When MnNi3 (I4/mmm) is calculated with PBEsol, the cell parameter a is 3.500 Å, the unit cell dimension c is 14.03 Å, the density is 8.923 g/cm^3, the average nearest-neighbor distance is 2.470 Å and the minimum atomic pair distance r_min is 2.468 Å.

We ran LDA on the (100) surface of AsPt3Y (I4mm) (d_slab = 10.0 Å) (remark: doubtful: it includes the strain energy of another functional's geometry) and found that its surface energy σ is 1.7 J/m².

We ran vdW-DF2 on CuHfTi (I4mm) and found that its density of electronic states g(E) within roughly 0.2 eV on either side of the Fermi level is 0.671 states/eV per atom and its ⟨vF⟩ is 3.292 10⁵ m/s.

When Sc replacing Zr in GeSSe3Zr (Cmc21) (site fraction 1/6) is calculated with TM (remark: doubtful: it includes the strain energy of another functional's geometry), the ΔE_sub is 0.4 eV.

We ran r²SCAN+D3(BJ) on a freestanding sheet of ordered GaSe0.5S0.5 (Imm2) (2-layer slab) and found that its average nearest-neighbor distance is 2.362 Å, its thickness between the outermost atoms is 12.80 Å and its avg. interlayer spacing is 7.971 Å.

When GdIr2Ti2 (Fmmm) is calculated with PBEsol, the density of electronic states g(E) within roughly 0.4 eV on either side of the Fermi level is 1.004 states/eV per atom, the spin polarization ratio near the Fermi energy is -13.17 %, the Hill shear modulus is 35.50 GPa, the E_Hill is 98.94 GPa, the largest local spin magnetic moment μ_spin is 7.091 μ_B and the ν_VRH is 0.393.

We ran r²SCAN on the (100) surface of AcBrO (P4/nmm) (d_slab = 8.5 Å) and found that its surface energy σ is 0.7 J/m².

We ran r²SCAN+D3(BJ) on a freestanding sheet of S3Se5Sn2V2 (Cm) (1 ML) (remark: doubtful) and found that its cleavage energy Ecl is 0.4 J/m².